DFT results

crystal  symmetry  case  method  formation energy [eV/atom]  expt.
LiIn₂GeSb  #24  -  r2SCAN+rVV10  -0.3  -
LaGaN₂  #19  -  r2SCAN  -1.0  -
Pr₂OCl₃  #12  -  r2SCAN+rVV10  -2.9  -
Mg₆Si₄C₄O₇  #164  -  PBEsol  -1.9  -
Sn₃GeO₆  #146  -  r2SCAN  -1.6  -
Li₂GeSe₃  #36  -  r2SCAN+rVV10  -0.9  -
Hg2SiTe4  I-42m  -  r2SCAN+rVV10  -0.1  -
Cu₂₁OTe₁₆  #6  -  r2SCAN  -0.1  -
Cs₅GeSbAs₂  #62  -  HSE06  -0.5  -
CdPdO₃  #148  -  r2SCAN+rVV10  -0.9  -
NaB7PO2N7F2  P-1  -  r2SCAN+rVV10  -1.8  -
half-Heusler LuNiBi  -  -  r2SCAN  -0.7  -
K₂NaAl₃Sn₁₅  #1  -  r2SCAN+rVV10  -0.1  -
LaAlTeO₆  #188  -  r2SCAN  -2.6  -
MgCoAl₄  #51  -  r2SCAN  -0.2  -
In₃S₄  #11  no spin  r2SCAN  -0.7  -
CaScAsF₂  #156  -  r2SCAN  -3.0  -
Mg₃Ru₃Al₂B₁₆  #189  -  r2SCAN+rVV10  -0.3  -
Sc₂SnS₅  #12  -  r2SCAN  -1.5  -
ZrBr₂  #194  -  r2SCAN  -1.5  ZrBr2 (phase not stated): formation enthalpy = -96.7 kcal/mol (298 K)
Sc₄Se₃S₂  #12  -  r2SCAN+rVV10  -2.0  -
Co₂₁Ge₂B₆  #225  -  r2SCAN  -0.1  -
cubic Ca₂Ge  -  -  r2SCAN  -0.7  -
CsHo₂Te₃  #164  -  r2SCAN  -1.6  -
Tb₃Ge₂ReO₁₂  #15  -  r2SCAN  -2.8  -
RbTiO(NO₃)₃  #14  -  r2SCAN+rVV10  -1.2  -
TlNbO₂F₂  #7  -  r2SCAN+rVV10  -2.7  -
ZrTa₂Nb₅  #139  -  PBEsol  0.0  -
MgGe₄S₂  #164  -  HSE06+D3  -0.6  -
CaMg₂AsP  #156  -  r2SCAN  -1.1  -
LaVO₄  #88  -  r2SCAN  -3.3  -
GeO₂  #87  -  r2SCAN+U  -1.8  GeO2 (phase not stated): formation enthalpy = -537.5 kJ/mol (298 K)